Computed values

- a free-standing (010) film of 6 cation layers cut from polar orthorhombic (Pca21) ZrO2, polar axis c, 2×1 cell, bare, doped with 2 La for Zr and 1 O vacancy per 54 Å² cell, dopants in the outermost cation layer: r2SCAN+rVV10 (remark: not checked against measurements; includes a lasting rearrangement of the host) mean change on doping in the bond vectors of cation layer 1 (counted from the face near the dopants) 1.03 Å, mean change on doping in the bond vectors of cation layer 2 (counted from the face near the dopants) 0.51 Å, mean change on doping in the bond vectors of cation layer 3 (counted from the face near the dopants) 0.18 Å, mean change on doping in the bond vectors of cation layer 4 (counted from the face near the dopants) 0.04 Å, mean change on doping in the bond vectors of cation layer 5 (counted from the face near the dopants) 0.02 Å, mean change on doping in the bond vectors of cation layer 6 (counted from the face near the dopants) 0.01 Å